Calculated properties

Q: What does DFT-PBE give for a neutral Li interstitial (Li_{i}) in gallium monophosphide (space group R-3m) (28-atom cell, Ga-rich growth conditions)?
A: The E_form is 0.49 eV.

Task: estimate the DFT (LDA) result for a neutral Ge-site vacancy (VGe) (site 5 of 7) in ordered Si0.125Ge0.875 (space group Cm) (simulation box of 32 atoms).
Answer: electronic density of states near the Fermi level (within about 0.4 eV) 0.154 states/eV per atom

Q: What does DFT-PBEsol give for ordered ZnS0.4Se0.4Te0.2(010) (space group Imm2) (film 6.0 angstroms in thickness) (remark: doubtful: the cells may differ in a second way, such as a distortion that only some of them made, so their differences needn't come from the stated change)?
A: The surface formation energy is 0.44 J m⁻².

Q: What does DFT-PBEsol give for ordered Sc0.6Al0.4N(001) (space group Immm) (film 22.8 angstroms in thickness)?
A: The surface formation energy is 2.78 J m⁻².